Computed values

When the recoil ejection of N from the surface of initially clean Cu(110) with 16.7 N atoms added per nm² (kick along the outward normal to the N atom, which has 4 N-Cu bonds to the surface and lies 0.05 Å below the highest atom, 0.72 nm² cell at 0 K, one trajectory after a recoil of 6.146 eV) is calculated with r2SCAN molecular dynamics, the restoring force on the nitrogen atom at t = 102.19 fs is 0.13 eV/Å.